r2SCAN run on mercury cobalt sulfide (HgCoS2) (space group R-3m, rhombohedral) finished: bulk modulus B0 = 69 GPa
r2SCAN run on In4Al2PAs5 (space group P3m1, trigonal) finished: bulk modulus B0 = 65 GPa
r2SCAN run on Ru-Ni compound Ru4Ni5 (space group I4/mmm, tetragonal) finished: bulk modulus B0 = 266 GPa
PET-OMat-S (machine-learned potential) run on Ba-Ca-Rh-In compound BaCaRh4In2 (space group P2/m, monoclinic) finished: bulk modulus B0 = 60 GPa
PET-OMat-S (machine-learned potential) run on CoRuNi4Zn2C2 (space group I4/mmm, tetragonal) finished: bulk modulus B0 = 204 GPa
PET-MAD-S 1.6 (machine-learned potential) run on Mg3BN3 (space group P4/mmm) finished: bulk modulus B0 = 118 GPa
PET-OMat-S (machine-learned potential) run on TaAlW2Mo2 (space group I4/mmm) finished: bulk modulus B0 = 224 GPa
PBEsol run on thorium tin telluride (ThSnTe3) (space group P2_1/m, monoclinic) finished: bulk modulus B0 = 39 GPa
EAM (force field) run on Ti-Co-Au compound Ti4CoAu (space group P4/mmm, tetragonal) (remark: doubtful: it relaxed to a cell whose proportions differ from the given one's by over 8%) finished: bulk modulus B0 = 117 GPa
MACE-MPA-0 (machine-learned potential) run on CdZn3S2Se2 (space group Cmm2, orthorhombic) finished: bulk modulus B0 = 57 GPa
SevenNet-0 (machine-learned potential) run on Co-Pt-Cu compound Co3PtCu (space group R3m, rhombohedral) finished: bulk modulus B0 = 201 GPa
MACE-MPA-0 (machine-learned potential) run on In3GaAs3Sb (space group Amm2, orthorhombic) finished: bulk modulus B0 = 49 GPa
PBEsol run on Mn-Co-Ga compound MnCo5Ga4 (space group P4/mmm, tetragonal) finished: bulk modulus B0 = 201 GPa
PBEsol run on niobium vanadium oxide (NbVO4) (space group Pmc2_1, orthorhombic) finished: bulk modulus B0 = 68 GPa
PBEsol run on Hf2O3 (hafnium sesquioxide) (space group C2/m, monoclinic) finished: bulk modulus B0 = 155 GPa
PET-OMAD-S (machine-learned potential) run on Pb5C2Ge3 (space group R3m, rhombohedral) finished: bulk modulus B0 = 49 GPa
MACE-MPA-0 (machine-learned potential) run on indium cobalt sulfide (InCo5S8) (space group C2/m, monoclinic) finished: bulk modulus B0 = 79 GPa
MACE-MPA-0 (machine-learned potential) run on Sn4GePb3 (space group P3m1, trigonal) finished: bulk modulus B0 = 33 GPa
SOGGA11 run on Th-Bi compound ThBi (space group Pm-3m, cubic) finished: bulk modulus B0 = 81 GPa
r2SCAN run on cadmium iridium fluoride (CdIrF6) (space group R-3, rhombohedral), on the lattice of HgIrF6 finished: bulk modulus B0 = 24 GPa
MACE-MPA-0 (machine-learned potential) run on manganese platinum nitride (Mn3PtN) (space group P-4m2, tetragonal) (remark: doubtful) finished: bulk modulus B0 = 152 GPa
SevenNet-l3i5 (machine-learned potential) run on Cd-Zn compound Cd6Zn (space group R-3, rhombohedral) finished: bulk modulus B0 = 35 GPa
rVV10 run on niobium tungsten rhenium telluride (Nb2WReTe8) (space group Pmm2, orthorhombic) finished: bulk modulus B0 = 39 GPa
PET-OMat-S (machine-learned potential) run on Ca-Cu-Bi compound CaCuBi (space group P6_3mc, hexagonal) finished: bulk modulus B0 = 47 GPa
r2SCAN run on SrRu2O6 (space group P63/mcm) finished: bulk modulus B0 = 105 GPa
r2SCAN run on Hf-Ti-Ni compound HfTiNi (space group Pnma, orthorhombic) finished: bulk modulus B0 = 146 GPa
PET-OMat-S (machine-learned potential) run on Ti-Au compound Ti4Au (space group Fmmm, orthorhombic) finished: bulk modulus B0 = 110 GPa
r2SCAN run on hafnium rhodium copper silicide (HfRh4Cu2Si) (space group P4/mmm, tetragonal) finished: bulk modulus B0 = 223 GPa
PBEsol run on YInMn2O7 (space group Imma) finished: bulk modulus B0 = 213 GPa
PBEsol run on Pt-Ni-Cu-Ti compound PtNi2CuTi4 (space group P4mm, tetragonal) finished: bulk modulus B0 = 169 GPa
r2SCAN+D3(BJ) run on β-PbO (space group Pbcm) finished: bulk modulus B0 = 28 GPa [expt.: bulk modulus = 23 GPa (massicot (β-PbO), 298 K, isothermal)]
PBEsol run on In4GaP4As (space group I-4m2) finished: bulk modulus B0 = 67 GPa